Computed values

Crystal; Space group; Case; Functional; Theoretical band gap [eV]
NiPtRu₆W₄; P1; -; DFT-PBEsol; 0.00
Al₄GaInP₃Sb₃; Pm; -; DFT-HSE06; 1.00
La2BiSbO8; I-4; -; DFT-HSE06; 3.38
MoV; Fd-3m; -; DFT-HSE06; 0.00
Au₅Ta; Amm2; (010) surface, 4.2 Å thick; HSEsol; 0.00
BaSbTl; P6₃mc; (10-10) surface, 8.4 Å thick; HISS; 0.60
Ti2Mo3Si4; P21/c; -; r²SCAN+SOC; 0.00
NiPSc; Pnma; (100) surface, 6.3 Å thick; DFT-PBEsol; 0.00